Simulation summary

When BiSrO3 in R-3 is calculated with r²SCAN, the electron mass (in the ab plane) is 0.34 m_e and the electron mass (along c) is 0.48 m_e.
When CeBaTl2Cl8 in Pmmm is calculated with r2SCAN+rVV10, the electron mass (along a) is 7.2 m_e.
When YCsTe2 in R-3m is calculated with r2SCAN+rVV10, the electron mass (in the ab plane) is 0.42 m_e and the electron mass (along c) is 0.61 m_e.
We ran r²SCAN on Pb2Tl2Ge2O7 in P-3m1 and found that its electron mass (in the ab plane) is 0.45 m_e and its electron mass (along c) is 0.60 m_e.
When PbMgS2O8 in C2/m is calculated with r²SCAN, the electron mass (along b) is 1.2 m_e, the electron mass (at 7° from [10−1]) is 1.4 m_e and the electron mass (along [101]) is 1.8 m_e.
When RbCdCO3F in P-6c2 is calculated with r²SCAN, the electron mass (in the ab plane) is 0.54 m_e and the electron mass (along c) is 0.64 m_e.
When Tl2RbCsBr8 in I-4 is calculated with r2SCAN+rVV10, the electron mass (in the ab plane) is 0.66 m_e and the electron mass (along c) is 0.84 m_e.
When CdC4O4·2H2O in P21/c is calculated with r2SCAN+rVV10, the electron mass (along b) is 0.72 m_e, the electron mass (at 8° from c) is 0.98 m_e and the electron mass (at 8° from the normal to the bc plane) is 1.4 m_e.
When BaCaP4O12 in P21/c is calculated with r²SCAN, the electron mass (at 7° from the normal to the bc plane) is 0.52 m_e, the electron mass (at 7° from c) is 0.54 m_e and the electron mass (along b) is 0.55 m_e.
We ran r2SCAN+U on CrNiMg6O8 in P4/mmm and found that its electron mass (in the ab plane) is 1.1 m_e.
When BaSeHF in Amm2 is calculated with r²SCAN, the electron mass (along b) is 0.37 m_e, the electron mass (along c) is 0.38 m_e and the electron mass (along a) is 0.91 m_e.
We ran r2SCAN+rVV10 on ZrNpS4 in C2/m and found that its electron mass (along b) is 1.7 m_e, its electron mass (at 8° from c) is 2.3 m_e and its electron mass (at 8° from the normal to the bc plane) is 6.0 m_e.